DFT results

HSE06 on r²SCAN geometries gives an O atom (bonded to 1 In, 1 Ga and 1 Zn; 3.71 Å from the defect) at an O vacancy holding one H (charge -1; as H on metal; the missing O was bonded to 2 In, 1 Ga and 1 Zn; nearest metals In at 1.9 Å, Ga at 1.9 Å, Zn at 2.0 Å, In at 2.7 Å and Ga at 3.6 Å) in InGaZnO4 (amorphous, quench rate = 270 K/ps) (remark: such values missed their lab check; a learned potential made the glass; it may ionize in a larger cell; metals trap two of the electrons, and in HSE06 such forms are almost never as stable as charge +1) a quadrupole coupling C_Q of ¹⁷O of 5.78 MHz.